| compound | space group | functional | result |
|---|---|---|---|
| CsBa<sub>2</sub>Cr<sub>2</sub>F<sub>11</sub> | I4/mmm | r2SCAN+U | bulk modulus 43 GPa |
| Mo<sub>3</sub>Pd | Pm-3n | r2SCAN meta-GGA | density ρ 10.65 g/cm^3; energy relative to competing phases 143 meV atom⁻¹; cohesion energy 5.13 eV per atom; density of states at the Fermi energy 0.96 per eV per atom |